Simulation summary

ferroelectric Pca2_1 Hf0.5Zr0.5O2(001) film sandwiched between Ti-terminated TiN(111) electrodes under short-circuit conditions, 8 cation planes thick, ordered alloy, rock-salt TiN strained to fit the film, abrupt single-domain model, polarization counted from cubic fluorite, with Ta in place of all the outermost cations and 1/2 O added for each outermost cation at its top interface, polarized away from the top interface, at the interface that the polarization points away from by r2SCAN+rVV10 (remark: not checked against measurements; the film became distorted at an interface; the film reconstructed here) => areal density of contacts between oxygen in the film and titanium in the electrode 34.1 per nm², length of the shortest contact between oxygen in the film and titanium in the electrode 2.04 angstrom, mean interfacial bond length between film O and electrode Ti 2.15 angstrom, areal density of contacts between tantalum in the film and titanium in the electrode 22.7 per nm², length of the shortest contact between tantalum in the film and titanium in the electrode 2.83 angstrom, mean interfacial bond length between film Ta and electrode Ti 3.17 angstrom